First-principles data

Sc$_4$AuAl$_3$ (P4/mmm) by r2SCAN meta-GGA → spectral extent of optical hyperbolicity 0.00 eV, average interband ε₂ between 800 and 2500 nm 32
ordered Hf$_3$In$_{0.8}$Al$_{0.2}$ (P4/mmm) by r2SCAN meta-GGA → spectral extent of optical hyperbolicity 0.00 eV, average interband ε₂ between 800 and 2500 nm 49